DFT results

At the DFT (r2SCAN) level, diffusion of interstitial H in Ti2CN (space group I4_1/amd) (at the highest saddle for diffusion in three dimensions, H next to 2 C and 4 Ti and 2 N) shows a shortest H-C interatomic distance of 1.67 Å, a shortest H-Ti interatomic distance of 1.73 Å, a shortest H-N interatomic distance of 2.15 Å, a distance from H to the nearest ideal Ti lattice site of 1.64 Å and a jump length λ of the hydrogen atom of 1.23 Å. According to DFT (r2SCAN), H migration by the interstitial mechanism in WC (space group P-6m2) (at the highest saddle for diffusion in three dimensions, H next to 1 C, host C displaced off the lattice sites) has a shortest H-C interatomic distance of 1.12 Å, a d(H–V_C) with the vacancy at the nearest ideal C site of 0.88 Å and a jump length λ of the hydrogen atom of 2.92 Å.